Calculations on a free-standing 2D crystal of Sn2GeSe6 (C2/m) (thickness of 2 layers) with PBE+D3(BJ) yield a mean distance to the nearest neighbour of 2.648 Å, a height between the outermost atoms of 9.269 Å and a mean spacing of the layers of 5.979 Å. With DFT-PBE, we obtain for the (11-20) TiTaAlC surface (P6_3mc) (t_film = 7.7 Å) a mean distance to the nearest neighbour of 2.260 Å, a distance between the film's outermost nuclei of 6.134 Å and a shortest distance between two atoms of 2.037 Å.